Simulation summary

Formula	Case	Functional	Remark	Result
($\bar{1}$11)-oriented monoclinic HfO$_2$ after surface hydroxylation (2.3 × 10¹⁴ terminal and 2.3 × 10¹⁴ bridging OH groups/cm²)	O atom (in C8H19N2OW; bonded to H and W, and to Hf of the surface) of the adsorbed product of the step O-W(NtBu)2(NMe2)* + H2O → O-W(NtBu)2(OH)* + HNMe2 (earlier: W(NtBu)2(NMe2)2 binds at O-H and loses NMe2 as HNMe2), adsorbate coverage of 0.76 per nm²	r2SCAN ΔSCF on r2SCAN+rVV10 geometries	its lab check passed, but had no case like this; the product may have lower forms	core-level O 1s binding energy (from the vacuum level of the adsorbate-free surface, calibrated to one measured line) 537.54 eV; core-level O 1s binding-energy shift (relative to the substrate's own line) 2.34 eV; initial-state part of the O 1s shift (relative to the substrate's own line) 1.49 eV; final-state (screening) part of the O 1s shift (relative to the substrate's own line) 0.85 eV
(0001)-oriented wurtzite-phase ZnO, surface-hydroxylated to 5.6 bridging OH groups/nm²	surface O atom (bonded to H and 2 Zn; 0.2 Å above the adsorbate-free surface's top heavy atom) beside the adsorbed product of the step O-GaMe2* + H2O → O-GaMe(OH)* + CH4 (earlier: GaMe3 binds at O-H and loses Me as CH4), adsorbate coverage of 0.92 per nm²	PBEsol ΔSCF on r2SCAN+rVV10 geometries	its lab check passed, but had no case like this; the slab has an unscreened polarization field; the slab's own field lowers the top's lines by roughly 0.2 eV against the substrate's; the product may have lower forms	core-level O 1s binding energy (from the vacuum level of the adsorbate-free surface, calibrated to one measured line) 534.57 eV; core-level O 1s binding-energy shift (relative to the substrate's own line) 1.04 eV
a-SiO$_2$ functionalized with OH at 4.1 groups/nm²	surface O atom (bonded to Si, and to Nb of the adsorbate; 0.5 Å below the adsorbate-free surface's top heavy atom) beside the adsorbed product of the step O-H* + O-NbF4* → (O)2NbF3* + HF (earlier: NbF5 monomer binds at O-H and loses F as HF), adsorbate coverage of 0.69 per nm²	HSE06 ΔSCF on r2SCAN+rVV10 geometries	its lab check passed, but had no case like this; one small patch, and a learned potential made the glass; the surface is metastable, as it has a lower form; the product may have lower forms	core-level O 1s binding energy (from the vacuum level of the adsorbate-free surface, calibrated to one measured line) 537.52 eV; core-level O 1s binding-energy shift (relative to the substrate's own line) -0.64 eV
clean Si(111) 2×2, adatom/rest-atom reconstructed	O atom (in C5H7O2; bonded to C, and to Si of the surface; one of 2 alike) of reacted acetylacetone (enol) (split into C5H7O2 (on Si) and H (on Si)), adsorbate coverage of 0.65 per nm²	PBEsol ΔSCF on r2SCAN+rVV10 geometries	the real surface's full reconstruction is left out; other products may be lower; less sure, as electrons probably drifted into a level that the hole pulls down	core-level O 1s binding energy (from the vacuum level of the adsorbate-free surface, calibrated to one measured line) 537.58 eV